1. trigonal BaMg2Sb2 (P-3m1, #164): DD-RSH-CAM computed smallest valence-to-conduction band gap at the same k-point 1.989 eV
2. SnCdS2 (R-3m): r²SCAN density 5.451 g/cm^3, mean nearest-neighbour (NN) spacing 2.791 Å, unit cell dimension a 4.006 Å, unit-cell parameter c 19.42 Å, mean distance between the cadmium site and the 12 closest atoms 3.368 Å
3. rhombohedral Pb3GeSi6 (R3m, #160), on the lattice of Sn3GeSi6: PET-OMat-S (machine-learned potential) (remark: without LO-TO splitting) highest Γ-point phonon frequency 463 cm^-1
4. cubic TaCu2In (Fm-3m, #225): GGA-PBEsol density of states within about 0.2 eV of the Fermi energy 0.486 states/eV per atom, average Fermi velocity 3.608 10⁵ m/s, shear modulus (VRH average) 49.60 GPa, VRH-averaged elastic modulus E 135.0 GPa, stiffness matrix element C11 197.2 GPa, stiffness matrix element C12 144.2 GPa
5. Sr4AsSbBr2 (P2/m): r²SCAN (remark: without LO-TO splitting) highest Γ-point phonon frequency 159 cm^-1
6. CdZn4S5 (R3m): GGA-PBEsol static dielectric constant 9.3
7. cubic tricopper arsenide (Pm-3m, #221): GGA-PBEsol frequency of the lowest Γ-point optical mode (negative values denote imaginary frequencies) -106.8 cm^-1, birefringence (ne − no) 0.000
8. rhombohedral Na2PbGeBr6 (R3, #146), at 3 GPa: r²SCAN frequency of the lowest Γ-point optical mode (negative values denote imaginary frequencies) 42.11 cm^-1, average ε∞ 4.635, direction-averaged n(0) 2.153
9. Ca3SbBr3 (Pm-3m): WC directional harmonic mean hole mass ⟨1/mh*⟩⁻¹ 0.325 m0
10. tetragonal BaTaNO2 (P4mm, #99): GGA-PBEsol conduction-band effective mass 0.46 m0
11. IrNiCu (P3m1), on the lattice of CoNiCu: r²SCAN magnetic moment per atom 0.29 Bohr magnetons per atom
12. tetragonal Y2Sc2Ge2N (I4/mmm, #139): GGA-PBEsol density of states within about 0.2 eV of the Fermi energy 0.798 states/eV per atom, shear modulus (VRH average) 66.67 GPa, VRH-averaged elastic modulus E 163.9 GPa, stiffness matrix element C11 216.4 GPa, stiffness matrix element C12 53.29 GPa, stiffness matrix element C13 44.25 GPa
13. monoclinic Ca3HfZr2Bi6 (C2/m, #12): PET-OMAD-S (machine-learned potential) K0 54 GPa
14. HfTi2SnC4 (P3m1): GGA-PBEsol formation enthalpy 0.02 eV/atom
15. monoclinic Ta2FeMo2Ni (C2/m, #12): r²SCAN density of states within about 0.4 eV of the Fermi energy 0.948 states/eV per atom, highest phonon frequency at q = 0 for the cell used in the calculation 336.4 cm^-1, energy of mixing ΔE_mix (reference states: Ta2Fe3Ni and Ta2Mo3Ni, both in space group R-3m) 62.12 meV per atom
16. orthorhombic MoCoRh5Al (Pmmm, #47): HSE formation enthalpy -0.36 eV/atom
17. cubic Ag7Sn (Fm-3m, #225), +1.5% biaxial strain in the (111) plane: HSE12s frequency of the lowest Γ-point optical mode (negative values denote imaginary frequencies) 57.27 cm^-1
18. hexagonal NaBeN (P6_3/mmc, #194): r²SCAN (remark: doubtful) directional harmonic mean hole mass ⟨1/mh*⟩⁻¹ 0.670 m0
19. Na2O (P42/mnm): PET-MAD-S 1.6 (machine-learned potential) frequency of the lowest Γ-point optical mode (negative values denote imaginary frequencies) 58.17 cm^-1, mean phonon thermal conductivity κph at a temperature of 300 K 7.261 W/mK, 300 K lattice thermal conductivity (LTC) transverse to the c axis 6.075 W/mK, κL along the c axis at 300 K 9.632 W/mK, isotropic average of the lattice thermal conductivity tensor at 300 K in the absence of isotopic disorder 7.262 W/mK
20. tetragonal SrCu2SiSe4 (I-42m, #121), on the lattice of CaCu2SiSe4: MACE-MPA-0 (machine-learned potential) (remark: without LO-TO splitting) highest Γ-point phonon frequency 401 cm^-1
21. CsNbCl6 (R-3): HSE frequency of the lowest Γ-point optical mode (negative values denote imaginary frequencies) 23.47 cm^-1
22. tetragonal VNb2Pt (P4_2/mmc, #131): PET-OMat-S (machine-learned potential) K0 205 GPa
23. HfSi2GeO8 (Cmm2), at 4.5 GPa: r²SCAN largest Si–ligand distance in the first coordination shell 1.887 Å, relative change in volume ΔV/V0 -1.661 %
24. Sc2S3 (Immm), on the lattice of Sc2Se3: PET-OMAD-S (machine-learned potential) frequency of the lowest Γ-point optical mode (negative values denote imaginary frequencies) 85.12 cm^-1